DFT results

Formula; Symmetry; Functional; Birefringence; Refractive index; experiment
tetragonal Cu₂GaBS₄; I4̄; HSE06, of the electrons alone, at long wavelengths; 0.013; 2.551; -
trigonal Pb₃Zn₃WO₆(PO₄)₂; P321; r²SCANh, of the electrons alone, at long wavelengths; 0.041; 1.960; -
cubic MgMo₂O₇; Pa3̄; r²SCAN+U, of the electrons alone, at long wavelengths; 0.000; 1.656; -
Cd2SiO4; Pnma; HSE06, of the electrons alone, at long wavelengths; 0.034; 1.699; Cd2SiO4 (Fddd): size of the birefringence = 0.014 (at 589 nm)
monoclinic Cu₂ZnSiSe₂S₂; C2; r²SCAN, of the electrons alone, at long wavelengths; 0.038; 2.743; -
gamma-Ca₂SiO₄; Pnma; PBE0, of the electrons alone, at long wavelengths; 0.020; 1.644; size of the birefringence = 0.012 (γ), refractive index = 1.654 (γ, at 589 nm, greatest principal value)
AgGa5S8; P-4; HSE06, of the electrons alone, at long wavelengths; 0.028; 2.369; -
monoclinic MgB₂O₄; C2/c; r²SCAN, of the electrons alone, at long wavelengths; 0.038; 1.692; MgB2O4 (phase not stated): refractive index = 1.66 (at 589 nm, greatest principal value)
TlSe-type TlInTe₂; -; r²SCAN, of the electrons alone, at long wavelengths; 0.189; 3.349; -
triclinic Sr₅W₂N₇; P1̄; r²SCAN, of the electrons alone, at long wavelengths; 0.131; 2.255; -
cubic SrSnO₃; -; r²SCAN, of the electrons alone, at long wavelengths; 0.000; 1.966; -
half-Heusler LiZnP; -; HSEsol, of the electrons alone, at long wavelengths; 0.000; 2.903; -
Li3Zn2SbO6; C2/m; r²SCANh, of the electrons alone, at long wavelengths; 0.140; 1.856; -
monoclinic ordered Bi₂Te₂.₅S₀.₅; Cm; r²SCAN, of the electrons alone, at long wavelengths; 1.078; 4.595; -
monoclinic Zr₃TiGe₄O₁₂; Pm; r²SCANh, of the electrons alone, at long wavelengths; 0.156; 2.168; -
monoclinic Ba₂YF₇; C2/c; r²SCAN0, of the electrons alone, at long wavelengths; 0.010; 1.546; -
monoclinic Sr₂CdO₂I₂; C2/m; HSEsol, of the electrons alone, at long wavelengths; 0.091; 2.012; -
monoclinic ordered ZrSe₁.₅S₁.₅; Pm; r²SCAN, of the electrons alone, at long wavelengths; 0.820; 2.926; -
cubic Ca₆SnO₈; Fm3̄m; r²SCANh, of the electrons alone, at long wavelengths; 0.000; 1.795; -
orthorhombic Bi₂MoO₆; Aea2; HSE06, of the electrons alone, at long wavelengths; 0.096; 2.281; -
K5Li3Ti8O8(AsO4)8; P1; r²SCANh, of the electrons alone, at long wavelengths; 0.110; 1.799; -
CdInSbTe; R3m; HSEsol, of the electrons alone, at long wavelengths; 0.104; 3.189; -
orthorhombic Gd₂TiO₅; -; HSE06, on the structure from r²SCAN, of the electrons alone, at long wavelengths; 0.021; 1.988; -
paraelectric LiTaO₃; -; B3LYP, of the electrons alone, at long wavelengths; 0.080; 2.141; LiTaO3 (R3c): size of the birefringence = 0.002 (stoichiometric, negative sign), refractive index = 2.1834 (single crystal, at 600 nm)